W₉Si [No. 127] / r²SCAN / E_form 0.08 eV per atom
AuSiNS [No. 29] / r2SCAN+rVV10 / net spin moment 0.00 μ_B/atom
Cu₂SiO₃ [No. 19] / r²SCAN / net spin moment 0.00 μ_B/atom
YGeN₂ [No. 25] / r²SCAN / V/N 13.8 A^3/atom
RbCdInBi₂(201) slab [No. 11] / r2SCAN+rVV10 / surface energy per unit area 0.36 J m-2
Hf₅Nb₃ [No. 229] / r²SCAN / ρ 11.66 g/cc / energy above the lowest-energy combination of other phases 189 meV/atom / cohesive energy (E_coh) 6.20 eV per atom / density of states at the Fermi level 1.32 per eV per atom
alpha-ThSi2-type LaSi₂ [No. 141] / r²SCAN / ρ 4.94 g/cc / cohesive energy (E_coh) 5.13 eV per atom / density of states at the Fermi level 0.445 per eV per atom [lab value: density 5.14 g/cm³ (X-ray)]
ZrNbMn2B8 [P2/m] / r²SCAN / calculated energy gap 0.00 eV
VCr₂Cu [No. 99] / r²SCAN / V/N 12.8 A^3/atom
Ta4V13Cr3B16 [I4/m] / r²SCAN / bulk modulus B_0 267 GPa
Co₃RhSi₂ [No. 11], nonmagnetic calculation / r²SCAN / E_form -0.37 eV per atom
Au₄MoTe₄ [No. 1] / r2SCAN+rVV10 / V/N 23.7 A^3/atom
FeScTaO₅ [No. 61] / r2SCAN+U / maximum local magnetic moment 3.40 μ_B / volume magnetization μ_0M 0.00 T / FM stabilisation energy against the most favourable competing order -11 meV per magnetic atom
La3As4 [Fdd2] / r2SCAN+rVV10 / V/N 27.0 A^3/atom
BiGa2OF7 [Imm2] / r²SCAN / net spin moment 0.00 μ_B/atom
CoGaSb₂ [No. 19] / r2SCAN+rVV10 / E_form -0.09 eV per atom